formula; symmetry; method; result
Cu2AgAsSe4; P-42m; DFT (PBEsol); E_form 0.0 eV per atom
Pd7Ge2Si2; P3m1; DFT (PBEsol); N(E) within ~0.4 eV of EF 0.340 states/eV per atom